crystal  space group  system  functional  remark  net moment [μB/atom]
monoclinic copper trifluoride  C2/m  sheet, 1-layer  HISS  -  0.5
cubic MoFe2Al  Fm-3m  (110) surface plane, 8.2-Å-thick slab  GGA-PBEsol  not the ground state  0.2
MnRh6Al5  Cmmm  -  GGA-PBEsol  -  0.4
monoclinic Mg13Mn  C2/m  -  GGA-PBEsol  not the ground state  0.2
cubic PuGe3  Pm-3m  (111) surface plane, 4.8-Å-thick slab  PBEsol+SOC  not the ground state  1.2
orthorhombic Fe2Pt3  Fdd2  (100) surface plane, 4.6-Å-thick slab  r²SCAN  -  1.6
tetragonal Fe6CoPt2Ni  P4mm  (110) surface plane, 3.8-Å-thick slab  r²SCAN  -  2.2
cubic americium monophosphide  Fm-3m  (110) surface plane, 8.0-Å-thick slab  HSE  -  3.0